Simulation summary

| compound | space group | method | real part ε<sub>1</sub> of the complex permittivity for 633 nm light | ε<sub>2</sub> at 633 nm |
|---|---|---|---|---|
| Pd<sub>6</sub>ZnAl | P4/mmm | DFT (r2SCAN) | -2.8 | 29 |
| CaFeB | P4/nmm | r2SCAN+rVV10 | 1.0 | 7.8 |
| RhPdPt<sub>2</sub> | P4/mmm | DFT (r2SCAN) | -23 | 25 |
| Sc<sub>2</sub>RuIn<sub>2</sub> | I4/mmm | DFT (r2SCAN) | -9.9 | 33 |